[r2SCAN+rVV10//rev-vdW-DF2] the reaction HCOOH* → HCOO* + H* on Ir(111) precovered with 3.1 acac per nm², 1.61 nm² cell, acac: acetylacetonate (remark: the same calculation in rev-vdW-DF2 missed its lab check on clean surfaces' barriers; the layer rearranges into a lower form than its reference; the layer has a lower arrangement that the search missed; counts from the reactant's rearranged layer; the top may be too high, as its layer is in a higher form than the reactant's; the search may have missed a lower arrangement of the layer): E_TS − E_IS, with the adsorbed reactant as initial state = 0.59 eV
[optB88-vdW//rev-vdW-DF2] MoO2F2* → MoO2F* + F* on Mo(110) precovered with 14.3 Zn/nm², supercell area of 1.12 nm² (remark: the same calculation in rev-vdW-DF2 missed its lab check on clean surfaces' barriers): E_TS − E_IS, with the adsorbed reactant as initial state = 0.55 eV, transition-state energy referenced to the vapour-phase reactant = -0.69 eV, transition-state destabilisation relative to the clean surface, both energies referenced to the gas (positive = less stable) = 2.97 eV
[RPBE//rev-vdW-DF2] CH3CH(CH3)OH* → CH3C(CH3)OH* + H* on Rh(111) at an hfac precoverage of 1.3 nm⁻², 1.57 nm² cell, hfac: hexafluoroacetylacetonate: E_TS − E_IS, with the adsorbed reactant as initial state = 1.23 eV
[r2SCAN+rVV10//rev-vdW-DF2] the reaction SiClN(C(CH3)(NCH(CH3)2))(CH(CH3)2)* → iPr-amd* + SiCl* on Ni/Si-terminated NiSi(010) (axes b < a < c), iPr-amd: N,N'-diisopropylacetamidinate (remark: the same calculation in rev-vdW-DF2 missed its lab check; the surface itself rearranges): E_TS − E_IS, with the adsorbed reactant as initial state = 0.42 eV
[rev-vdW-DF2] reaction Ru(Me-amd)* → Ru* + Me-amd* on Al/Ru-terminated RuAl(110), Me-amd: N,N'-dimethylacetamidinate (remark: this method missed its lab check): E_TS − E_IS, with the adsorbed reactant as initial state = 0.67 eV
[rev-vdW-DF2] HfNBr* → HfBr* + N* on the Hf/N-terminated HfN(100) surface (remark: this method missed its lab check): E_TS − E_IS, with the adsorbed reactant as initial state = 3.33 eV
[r2SCAN+rVV10//rev-vdW-DF2] the reaction Ru(C2H5)Cp(CO)* → Ru(C2H5)(CO)* + (Cp)* on Ru(10-11) (remark: the same calculation in rev-vdW-DF2 missed its lab check; a bond is so stretched that an adsorbate may be little more than its pieces; only an estimate, as no saddle converged): E_TS − E_IS, with the adsorbed reactant as initial state = 0.12 eV
[RPBE//rev-vdW-DF2] elementary step Al(C2H5)2F* + * → Al(C2H5)2* + F* on NiAl(100) with Al termination: E_TS − E_IS, with the adsorbed reactant as initial state = 0.35 eV, transition-state energy referenced to the vapour-phase reactant = -0.74 eV
[r2SCAN+rVV10//rev-vdW-DF2] AlH(CH3)2* → Al(CH3)2* + H* on θ-CuAl2(101) (Al/Cu-terminated) (remark: the same calculation in rev-vdW-DF2 missed its lab check; it probably has a faster way to split): E_TS − E_IS, with the adsorbed reactant as initial state = 0.11 eV, transition-state energy referenced to the vapour-phase reactant = -1.55 eV
[r2SCAN+rVV10//rev-vdW-DF2] reaction Rh(CH2CHCH2)(CO)2* → Rh(CH2CHCH)(CO)2* + H* on Si-terminated MnP-type RhSi(011) (axes b < a < c) precovered with 7.6 I per nm², supercell area of 1.58 nm² (remark: the same calculation in rev-vdW-DF2 missed its lab check on clean surfaces' barriers; an adsorbed state may be short-lived; the layer rearranges into a higher form than its reference, and a lower one may exist; only an estimate, as no saddle converged): E_TS − E_IS, with the adsorbed reactant as initial state = 3.08 eV
[RPBE//rev-vdW-DF2] SiIOH(ads) → OH(ads) + SiI(ads) on Si-terminated t-MoSi2(112): E_TS − E_IS, with the adsorbed reactant as initial state = 0.40 eV
[rev-vdW-DF2] H scission from adsorbed tmeda to give CH3N(CH2)CH2CH2N(CH3)CH3* and H* on Co/Si-terminated CoSi2(110), tmeda: tetramethylethylenediamine (remark: this method missed its lab check): E_TS − E_IS, with the adsorbed reactant as initial state = 0.96 eV, transition-state energy referenced to the vapour-phase reactant = -0.53 eV
[rev-vdW-DF2] decomposition of the NiCl adsorbate to Ni and Cl adatoms on aluminum-terminated Ni2Al3(10-11) (remark: this method missed its lab check): E_TS − E_IS, with the adsorbed reactant as initial state = 0.33 eV
[r2SCAN+rVV10//rev-vdW-DF2] the reaction cyclo[CH2CH2CH2CH2CH]* → cyclo[CH2CH2CH2CHCH]* + H* on Si-terminated Mo5Si3(110) (remark: the same calculation in rev-vdW-DF2 missed its lab check): E_TS − E_IS, with the adsorbed reactant as initial state = 0.99 eV